Simulation summary

Crystal  System  Method  Remark  Shortest bond length O-La [Å]  Longest bond length O-La [Å]  Bond length O-W (to the adsorbate) [Å]
hydroxylated hexagonal La2O3(0001), with 10.0 OH per nm²  surface O atom (bonded to 3 La, and to W of the adsorbate; 0.7 Å below the adsorbate-free surface's top heavy atom) beside the adsorbed product of the step O-H* + WF6 → O-WF5* + HF, coverage 0.83 per nm²  r2SCAN+rVV10  one of several forms of this termination; the surface is metastable, as it has a lower form; the product may have lower forms  2.58  2.79  1.84